Computed values

monolayer WS2 on bilayer MoS2 in the AbA CaC AbA stacking configuration, stacking notation starts at the bottom, capitals mark anions, common in-plane lattice imposed on the layers by r²SCAN+rVV10 (remark: not checked against measurements) → zone-center VBM energy with the top-side vacuum level set to zero -5.544 eV, VBM weight on layer 1 from the bottom 14 %, VBM weight on layer 2 from the bottom 49 %, VBM weight on layer 3 from the bottom 36 %, conduction band minimum at K relative to the top vacuum level -4.413 eV, wavefunction weight on layer 1 from the bottom at the conduction band edge Ec 0.00 %
3-layer WSe2 nanosheet with AbA–BcB–CbC interlayer registry, stacking listed bottom to top, anions in uppercase by rev-vdW-DF2 (remark: not checked against measurements) → VBM energy with the top-side vacuum level set to zero -5.148 eV, conduction band edge Ec relative to the vacuum level on the upper side -3.991 eV